Computed values

crystal & symmetry & theory & remark & result \\
\hline
Zn2Ge3O8 & P4_332 & r2SCAN & - & a-axis lattice thermal conductivity at 300 K (r2SCAN, phonon BTE) 10.97 W/(m K); lattice thermal conductivity along the b axis at 300 K (BTE, r2SCAN) 10.97 W/(m K); r2SCAN BTE lattice thermal conductivity along c at 300 K 10.97 W/(m K); cutoff MFP giving half of the total lattice thermal conductivity at 300 K by the BTE with the r2SCAN meta-GGA 146.9 nm; isotopically pure average lattice thermal conductivity at 300 K (r2SCAN, BTE) 11.10 W/(m K); 4-phonon to total scattering rate ratio for heat-carrying modes (phonon BTE, r2SCAN, 300 K) 3.0 % \\
zinc beryllium selenide Zn3BeSe4 & P-43m & r2SCAN & - & a-axis lattice thermal conductivity at 300 K (r2SCAN, phonon BTE) 15.97 W/(m K); lattice thermal conductivity along the b axis at 300 K (BTE, r2SCAN) 15.97 W/(m K); r2SCAN BTE lattice thermal conductivity along c at 300 K 15.97 W/(m K); cutoff MFP giving half of the total lattice thermal conductivity at 300 K by the BTE with the r2SCAN meta-GGA 125.0 nm; isotopically pure average lattice thermal conductivity at 300 K (r2SCAN, BTE) 17.23 W/(m K); 4-phonon to total scattering rate ratio for heat-carrying modes (phonon BTE, r2SCAN, 300 K) 13.3 % \\
half-Heusler TaRuSb & - & r2SCAN & - & a-axis lattice thermal conductivity at 300 K (r2SCAN, phonon BTE) 22.43 W/(m K); lattice thermal conductivity along the b axis at 300 K (BTE, r2SCAN) 22.43 W/(m K); r2SCAN BTE lattice thermal conductivity along c at 300 K 22.43 W/(m K); cutoff MFP giving half of the total lattice thermal conductivity at 300 K by the BTE with the r2SCAN meta-GGA 55.3 nm; isotopically pure average lattice thermal conductivity at 300 K (r2SCAN, BTE) 22.74 W/(m K); 4-phonon to total scattering rate ratio for heat-carrying modes (phonon BTE, r2SCAN, 300 K) 3.0 % \\
K2BeSnTe4 & I-42m & r2SCAN & - & a-axis lattice thermal conductivity at 300 K (r2SCAN, phonon BTE) 0.66 W/(m K); lattice thermal conductivity along the b axis at 300 K (BTE, r2SCAN) 0.66 W/(m K); r2SCAN BTE lattice thermal conductivity along c at 300 K 2.07 W/(m K); cutoff MFP giving half of the total lattice thermal conductivity at 300 K by the BTE with the r2SCAN meta-GGA 14.5 nm; isotopically pure average lattice thermal conductivity at 300 K (r2SCAN, BTE) 1.14 W/(m K); 4-phonon to total scattering rate ratio for heat-carrying modes (phonon BTE, r2SCAN, 300 K) 12.6 % \\
Cu2CdSnSe3S & Cm & r2SCAN & without scattering by electrons & a-axis lattice thermal conductivity at 300 K (r2SCAN, phonon BTE) 5.38 W/(m K); lattice thermal conductivity along the b axis at 300 K (BTE, r2SCAN) 4.71 W/(m K); r2SCAN BTE lattice thermal conductivity along c at 300 K 4.86 W/(m K); isotopically pure average lattice thermal conductivity at 300 K (r2SCAN, BTE) 4.89 W/(m K); maximum directional lattice thermal conductivity at 300 K from the Boltzmann transport equation with r2SCAN 5.39 W/(m K) \\
Ga2SiTe & I-42d & r2SCAN+rVV10 & - & a-axis lattice thermal conductivity at 300 K (r2SCAN, phonon BTE) 12.75 W/(m K); lattice thermal conductivity along the b axis at 300 K (BTE, r2SCAN) 12.75 W/(m K); r2SCAN BTE lattice thermal conductivity along c at 300 K 11.13 W/(m K); cutoff MFP giving half of the total lattice thermal conductivity at 300 K by the BTE with the r2SCAN meta-GGA 164.6 nm; isotopically pure average lattice thermal conductivity at 300 K (r2SCAN, BTE) 12.60 W/(m K); 4ph share of heat-carrying phonon scattering at T = 300 K in vdW-corrected r2SCAN 10.3 % \\
Gd2GeO5 & P2_1/c & r2SCAN & without scattering by spins & a-axis lattice thermal conductivity at 300 K (r2SCAN, phonon BTE) 1.72 W/(m K); lattice thermal conductivity along the b axis at 300 K (BTE, r2SCAN) 2.40 W/(m K); r2SCAN BTE lattice thermal conductivity along c at 300 K 2.47 W/(m K); isotopically pure average lattice thermal conductivity at 300 K (r2SCAN, BTE) 2.14 W/(m K); maximum directional lattice thermal conductivity at 300 K from the Boltzmann transport equation with r2SCAN 2.54 W/(m K) \\
sodium strontium arsenide NaSrAs & P-62m & r2SCAN+rVV10 & - & a-axis lattice thermal conductivity at 300 K (r2SCAN, phonon BTE) 2.50 W/(m K); lattice thermal conductivity along the b axis at 300 K (BTE, r2SCAN) 2.50 W/(m K); r2SCAN BTE lattice thermal conductivity along c at 300 K 3.34 W/(m K); cutoff MFP giving half of the total lattice thermal conductivity at 300 K by the BTE with the r2SCAN meta-GGA 20.6 nm; isotopically pure average lattice thermal conductivity at 300 K (r2SCAN, BTE) 2.79 W/(m K); 4-phonon to total scattering rate ratio for heat-carrying modes (phonon BTE, r2SCAN, 300 K) 9.0 % \\
rock-salt YN & Fm-3m & r2SCAN & - & a-axis lattice thermal conductivity at 300 K (r2SCAN, phonon BTE) 21.22 W/(m K); lattice thermal conductivity along the b axis at 300 K (BTE, r2SCAN) 21.22 W/(m K); r2SCAN BTE lattice thermal conductivity along c at 300 K 21.22 W/(m K); cutoff MFP giving half of the total lattice thermal conductivity at 300 K by the BTE with the r2SCAN meta-GGA 36.2 nm; isotopically pure average lattice thermal conductivity at 300 K (r2SCAN, BTE) 21.23 W/(m K); 4-phonon to total scattering rate ratio for heat-carrying modes (phonon BTE, r2SCAN, 300 K) 7.7 % \\
BiSbO5 & P2_12_12_1 & r2SCAN & - & a-axis lattice thermal conductivity at 300 K (r2SCAN, phonon BTE) 2.59 W/(m K); lattice thermal conductivity along the b axis at 300 K (BTE, r2SCAN) 2.21 W/(m K); r2SCAN BTE lattice thermal conductivity along c at 300 K 2.10 W/(m K); cutoff MFP giving half of the total lattice thermal conductivity at 300 K by the BTE with the r2SCAN meta-GGA 26.8 nm; isotopically pure average lattice thermal conductivity at 300 K (r2SCAN, BTE) 2.31 W/(m K); 4-phonon to total scattering rate ratio for heat-carrying modes (phonon BTE, r2SCAN, 300 K) 22.1 % \\
rock-salt SrPo & - & r2SCAN & - & a-axis lattice thermal conductivity at 300 K (r2SCAN, phonon BTE) 6.28 W/(m K); lattice thermal conductivity along the b axis at 300 K (BTE, r2SCAN) 6.28 W/(m K); r2SCAN BTE lattice thermal conductivity along c at 300 K 6.28 W/(m K); cutoff MFP giving half of the total lattice thermal conductivity at 300 K by the BTE with the r2SCAN meta-GGA 31.1 nm; isotopically pure average lattice thermal conductivity at 300 K (r2SCAN, BTE) 6.29 W/(m K); Γ_4ph/Γ_total of heat-carrying phonons (r2SCAN, 300 K) 14.9 % \\
In2Si2O7 & P2_1/c & r2SCAN & - & a-axis lattice thermal conductivity at 300 K (r2SCAN, phonon BTE) 7.50 W/(m K); lattice thermal conductivity along the b axis at 300 K (BTE, r2SCAN) 6.26 W/(m K); r2SCAN BTE lattice thermal conductivity along c at 300 K 6.48 W/(m K); cutoff MFP giving half of the total lattice thermal conductivity at 300 K by the BTE with the r2SCAN meta-GGA 49.4 nm; isotopically pure average lattice thermal conductivity at 300 K (r2SCAN, BTE) 6.83 W/(m K); 4-phonon to total scattering rate ratio for heat-carrying modes (phonon BTE, r2SCAN, 300 K) 7.4 % \\